DFT results

* aluminum arsenide (space group F4̄3m), in biaxial tension in (100), equal strains in the plane, free along its normal: r2SCAN true stress averaged over the two in-plane directions at ε_biax = 0.8% 0.93 GPa, true stress averaged over the two in-plane directions at ε_biax = 2% 2.25 GPa, true stress averaged over the two in-plane directions at ε_biax = 4% 4.22 GPa, true stress averaged over the two in-plane directions at ε_biax = 6% 5.96 GPa, true stress averaged over the two in-plane directions at ε_biax = 8% 7.50 GPa, true stress averaged over the two in-plane directions at ε_biax = 10% 8.88 GPa